DFT results

When GeSi$_4$C$_5$ [Cm] is calculated with PET-OMAD-S (machine-learned potential), the volume is 10.6 Å^3/atom.